Calculated properties

formula  symmetry  system  functional  remark  result  observed
Fr2Na3Br5(010)  C2/m, #12  9.3 Å film  HSE  -  calculated VBM–CBM gap 4.77 eV  -
PrLiIn5  P4/mmm, #123  -  PBEsol+U  doubtful: the run may have ended in a false, metastable or unconverged electronic or spin state  total magnetic moment per atom 0.41 μB/atom  -
gadolinium aluminate perovskite  -  -  MVS  -  largest atomic spin magnetic moment 6.754 μ_B  ordered moment = 6.1 μB (for Gd, below 0.83 of the Néel temperature, neutron diffraction)
ordered Sr2Sb0.5As0.5  P4/mmm, #123  -  r2SCAN+D3(BJ)+SOC  -  density of states within about 0.4 eV of the Fermi energy 0.460 states/eV per atom  -
RuNi3Al4(110)  P4/mmm, #123  6.2 Å film  HSE  -  workfunction 4.82 eV  -
ordered Zr0.4Ti0.6N  Immm, #71  point defect Ti_Zr^×, 50-atom cell  r2SCAN+SOC  -  density of states within about 0.4 eV of the Fermi energy 0.426 states/eV per atom  -
H6SeSBr2  R3m, #160  -  PBEsol+D3  doubtful: it relaxed to a cell whose proportions differ from the given one's by over 8%  harmonic average of the effective mass of holes over crystal directions 0.663 m0; arithmetic mean of the Voigt and Reuss shear moduli 10.87 GPa; Young's modulus (Voigt–Reuss–Hill average) 28.52 GPa; single-crystal elastic constant C11 58.76 GPa; single-crystal elastic constant C12 20.57 GPa; single-crystal elastic constant C13 18.20 GPa  -
TaWSi  Ima2, #46  -  r2SCAN+rVV10  doubtful: it includes the strain energy of another functional's geometry  formation enthalpy -0.37 eV/atom  -
Ta2WMoO11  R3m  Nb substituting for Ta (site 2 of 2), 1 in 4  LAK  doubtful: it includes the strain energy of another functional's geometry  substitution energy E_sub 1.54 eV  -
C40 niobium digermanide(0001)  -  9.0 Å film  r²SCAN  -  workfunction 4.28 eV  -
ordered Cd0.6Hg0.4Te  Cm, #8  -  r²SCAN  -  a-axis lattice constant 15.38 angstrom; b-axis length 4.646 angstrom; c lattice constant 11.37 angstrom  -
Hf2CN4  P-3m1, #164  -  HSE  -  calculated maximum bandgap in the neighbourhood of the Fermi energy 3.532 eV; calculated occupied-unoccupied gap 3.532 eV  -
LaPdNiGe2  P4/nmm  -  GGA-PBEsol  -  lowest zone-center optical phonon frequency (negative if imaginary) 82.09 cm^-1  -
Nb2In5  P4/mbm, #127  -  rev-vdW-DF2  doubtful: it includes the strain energy of another functional's geometry  formation enthalpy -0.01 eV/atom  -
CsCrSe2  R-3m, #166  -  r²SCAN  -  conduction-band effective mass 0.44 m0  -
ordered In0.2Ga0.8N  Cm, #8  -  GW (G0W0 from r2SCAN)  -  calculated maximum bandgap in the neighbourhood of the Fermi energy 2.144 eV; calculated occupied-unoccupied gap 2.144 eV  In0.2Ga0.8N (alloy, P63mc): band gap = 2.4 eV (film, 298 K, n-type, corrected for Fermi energy using interpolated electron mass, resonant Raman scattering)
SrCaZn2O4  Pmn21, #31  -  r²SCAN  -  ρ_calc 5.175 g cm⁻³; average distance from each atom to its closest neighbor 2.094 angstrom; a-axis lattice constant 3.267 angstrom; b-axis length 5.745 angstrom; c lattice constant 11.03 angstrom; average distance from Sr to its 7 nearest neighbors 2.566 angstrom  -
MnCo3Fe6Ni6  I4mm, #107  -  MACE-MPA-0 (machine-learned potential)  -  formation enthalpy 0.01 eV/atom  -
BaSr2Zn  C2/m, #12  point defect V_Ba^×, 32-atom cell, from the pure elements  GGA-PBEsol  -  E_f 1.60 eV  -
CdCoC2O6  R-3, #148  point defect Cd_Co^×, 40-atom cell  LC-ωPBE  -  calculated occupied-unoccupied gap 10.07 eV; total magnetic moment per cell 9 μ_B; largest atomic spin magnetic moment 2.701 μ_B  -
ScPd4CuGa2  P4/mmm, #123  point defect Pd_Sc^×, 32-atom cell  GGA-PBEsol  -  density of states within about 0.4 eV of the Fermi energy 0.459 states/eV per atom  -
BaGa  P63/mmc, #194  -  SCAN  -  density of states within about 0.4 eV of the Fermi energy 0.887 states/eV per atom  -
NbGaF6  P312  neutral O interstitial, 24-atom cell, from the pure elements  r²SCAN  doubtful: it includes the strain energy of another functional's geometry  E_f -2.80 eV  -
YAlO3 (yttrium orthoaluminate)  Pnma, #62  point defect Pd_Al, 1 in 8  r²SCAN  -  calculated maximum bandgap in the neighbourhood of the Fermi energy 3.004 eV; calculated occupied-unoccupied gap 0.899 eV  -
Ru3Co2Ni  P3m1, #156  -  MACE-MPA-0 (machine-learned potential)  -  compression modulus 235 GPa  -
RbGaSbH  P3m1, #156  point defect Si_Sb, 1 in 9  HSE  -  calculated maximum bandgap in the neighbourhood of the Fermi energy 1.399 eV; calculated occupied-unoccupied gap 0.000 eV  -
Mg2Ti3AlS8  R-3m, #166  point defect Mg_Ti^×, 28-atom cell  GGA-PBEsol  -  density of states within about 0.4 eV of the Fermi energy 0.471 states/eV per atom; degree of spin polarisation around EF 19.19 %; total magnetic moment per cell 1.674 μ_B; largest atomic spin magnetic moment 0.311 μ_B  -
CrMoCN(11-20)  P-3m1, #164  5.5 Å film  r²SCAN  doubtful  total magnetic moment per atom 0.24 μB/atom  -
cubic antiperovskite Ca3GeO  -  point defect Cu_Ca, 1 in 21  GGA-PBEsol  -  substitution energy E_sub 2.84 eV  -
InAl3As2Sb2  Cm, #8  point defect Hg_In, 1 in 4  r2SCAN+rVV10  doubtful: it includes the strain energy of another functional's geometry  substitution energy E_sub 1.27 eV  -
CoCu8(001)  I4/mmm, #139  5.3 Å film  MEAM (force field)  -  γ_surf 1.41 J/m2  -
Ag5Sn(100)  C2/m, #12  9.5 Å film  r2SCAN+SOC  doubtful  density of states within about 0.2 eV of the Fermi energy 0.339 states/eV per atom  -